Calculated properties

According to HSE06 on r²SCAN geometries, an O atom (bonded to 2 Ga and 1 Zn at 1.83 to 1.97 Å) in amorphous phase of InGaZnO$_4$ (3 K/ps quench) (melt-quench model no. 8, without defects) (remark: such values missed their lab check; a learned potential made the glass) has a quadrupole coupling C_Q of ¹⁷O of 4.63 MHz.